Calculated properties

When Sc2Pd4GaSi [Amm2, #38] is calculated with r²SCAN, the shortest Pd–Si bond length is 2.46 Å, the shortest Pd–Ga bond length is 2.54 Å, the shortest Sc–Ga bond length is 2.85 Å and the shortest Sc–Si bond length is 2.85 Å.
We ran r2SCAN+rVV10 on AgTe [C2/m, #12] and found that its shortest Ag–Te bond length is 2.80 Å.
We ran r²SCAN on LiBeF3 [C2/c, #15] and found that its shortest Be–F bond length is 1.51 Å and its shortest Li–F bond length is 1.91 Å.
When Bi3CmS6 [P21/m, #11] is calculated with r2SCAN+rVV10, the shortest Bi–S bond length is 2.64 Å and the Cm–S nearest-neighbor distance is 2.85 Å.
We ran r2SCAN+rVV10 on Sb2As [C2/m, #12] and found that its shortest Sb–As bond length is 2.72 Å.
We ran r²SCAN on BaGa4Sn12 [Im-3, #204] and found that its shortest Ga–Sn bond length is 2.81 Å and its shortest Ba–Sn bond length is 3.77 Å.
We ran r2SCAN+rVV10 on CeYTe6 [Amm2] and found that its nearest-neighbour spacing d(Te–Te) is 3.08 Å, its shortest Y–Te bond length is 3.21 Å and its shortest Ce–Te bond length is 3.22 Å.
When AlSCl [C2/m] is calculated with r2SCAN+rVV10, the shortest Al–Cl bond length is 2.10 Å and the shortest Al–S bond length is 2.28 Å.
We ran r²SCAN on Ni2Pd6Cu [Fmmm, #69] and found that its shortest Ni–Pd bond length is 2.59 Å and its shortest Pd–Cu bond length is 2.59 Å.
We ran r²SCAN on La2Ni4GaGe3 [P-4m2, #115] and found that its shortest Ni–Ge bond length is 2.42 Å, its shortest Ni–Ga bond length is 2.44 Å and its shortest La–Ni bond length is 3.20 Å.
We ran r²SCAN on Cs3Ca2PbF9 [P-3m1, #164] and found that its shortest Ca–F bond length is 2.24 Å, its shortest Pb–F bond length is 2.43 Å and its shortest Cs–F bond length is 3.24 Å.
When Ba2Pt4AgZn3 [P-4m2, #115] is calculated with r²SCAN, the shortest Pt–Zn bond length is 2.54 Å, the shortest Pt–Ag bond length is 2.72 Å and the shortest Ba–Pt bond length is 3.30 Å.
We ran r²SCAN on Pd3CuZn12 [P4/mmm, #123] and found that its shortest Cu–Zn bond length is 2.64 Å, its nearest-neighbour spacing d(Zn–Zn) is 2.64 Å and its shortest Pd–Zn bond length is 2.68 Å.
We ran r²SCAN on MgC2O4 [P21/c, #14] and found that its shortest C–O bond length is 1.25 Å and its shortest Mg–O bond length is 2.00 Å.
When TlCaAsI6 [P312, #149] is calculated with r2SCAN+rVV10, the shortest As–I bond length is 2.88 Å, the shortest Ca–I bond length is 3.10 Å and the shortest Tl–I bond length is 3.41 Å.
When BaRhIn3 [Pnma, #62] is calculated with r²SCAN, the shortest Rh–In bond length is 2.64 Å and the shortest Ba–In bond length is 3.48 Å.
When Hf5Se4 [I4/m, #87] is calculated with r²SCAN, the shortest Hf–Se bond length is 2.73 Å.
When La3CeCu2O8 [P4mm, #99] is calculated with r2SCAN+U, the shortest Cu–O bond length is 1.99 Å, the shortest Ce–O bond length is 2.32 Å and the shortest La–O bond length is 2.36 Å.
We ran r2SCAN+rVV10 on HgInAlSe4 [I-4] and found that its shortest Al–Se bond length is 2.40 Å, its shortest In–Se bond length is 2.60 Å and its shortest Hg–Se bond length is 2.66 Å.
We ran r2SCAN+rVV10 on Ca3InBi2N [Immm, #71] and found that its shortest In–N bond length is 2.33 Å, its shortest Ca–N bond length is 2.38 Å and its shortest Ca–Bi bond length is 3.26 Å.
We ran r2SCAN+U on CaPu(BO3)2 [R-3, #148] and found that its shortest B–O bond length is 1.38 Å, its shortest Pu–O bond length is 2.26 Å and its shortest Ca–O bond length is 2.37 Å.
We ran r²SCAN on La8NiSn2 [C2/m, #12] and found that its shortest La–Ni bond length is 2.64 Å, its nearest-neighbour spacing d(La–La) is 3.00 Å and its shortest La–Sn bond length is 3.38 Å.
When Ti6NbNi5 [Cmmm] is calculated with r²SCAN, the shortest Ti–Ni bond length is 2.56 Å and the shortest Ti–Nb bond length is 2.66 Å.
We ran r²SCAN on Zr6RhN [P-1, #2] and found that its shortest Zr–N bond length is 2.20 Å and its shortest Zr–Rh bond length is 2.61 Å.
We ran r²SCAN on Ag2MnAsS4 [I-4, #82] and found that its shortest As–S bond length is 2.35 Å, its shortest Mn–S bond length is 2.36 Å and its shortest Ag–S bond length is 2.54 Å.
When MnTcBr6 [P-31m, #162] is calculated with r2SCAN+U+rVV10, the shortest Tc–Br bond length is 2.53 Å and the shortest Mn–Br bond length is 2.66 Å.
When Sr3SbN [P63/mmc, #194] is calculated with r2SCAN+rVV10, the shortest Sr–N bond length is 2.50 Å and the shortest Sr–Sb bond length is 3.60 Å.
When LiMnCr2F8 [Cmm2, #35] is calculated with r2SCAN+U, the shortest Cr–F bond length is 1.90 Å, the shortest Li–F bond length is 2.07 Å and the shortest Mn–F bond length is 2.10 Å.
We ran r²SCAN on Ta3Fe8Ga [P3m1, #156] and found that its nearest-neighbour spacing d(Fe–Fe) is 2.37 Å, its shortest Fe–Ga bond length is 2.77 Å and its shortest Ta–Fe bond length is 2.78 Å.
When Na2AgSrF8 [P-1, #2] is calculated with r²SCAN, the shortest Ag–F bond length is 1.92 Å, the shortest Na–F bond length is 2.28 Å and the shortest Sr–F bond length is 2.41 Å.
When ordered Hf0.5Zr0.5As [P-3m1, #164] is calculated with r²SCAN, the shortest Hf–As bond length is 2.66 Å and the shortest Zr–As bond length is 2.66 Å.
We ran r²SCAN on Sr5Al [P4/mmm, #123] and found that its shortest Sr–Al bond length is 3.45 Å and its nearest-neighbour spacing d(Sr–Sr) is 3.89 Å.